Simulation summary

crystal, case, functional, remark, charge state stable throughout the band gap of Si0.75Ge0.25 [e]
a Si dangling bond (backed by two Ge and one Si) with added F near the interface of HfO2/SiO2 on Si0.75Ge0.25(001) strained to Si, "0.6 Å into the Si0.75Ge0.25 from interface 4, the lower (001) face of Si0.75Ge0.25 against SiO2", r2SCAN, one site in one model; shallow levels aren't counted; a lower structure may be missing, 0.00